DFT results

CoCdCl4 (C2/m), +2.4% biaxial strain in (100), no Poisson relaxation by rev-vdW-DF2 => largest spin moment on one atom 2.504 μB, energy relative to the unstrained cell 5.728 meV/atom, mean in-plane stress, positive in tension 2.032 GPa